## Zr$_{2}$SiO$_{6}$ (P$\bar{1}$)
r2SCAN results
theoretical electronic band gap: 4.55 eV

## BaYCu$_{2}$O$_{5}$ (P4/mmm), double counting: following, bands: r2scan, kelvin: 600
r²SCAN+DMFT at 600 K results
proportion of states on the magnetic ions at the poorer edge of the DMFT band gap, defined as 0 if the gap is absent or set by a broad band: 0.00 %